Calculated properties

crystal, symmetry, functional, E_form [eV atom⁻¹]
orthorhombic intermetallic Fe6In5Pb, Immm, GGA-PBEsol, 0.11
tetragonal tantalum niobium selenide (Ta5Nb3Se4), I4mm, rVV10, -0.46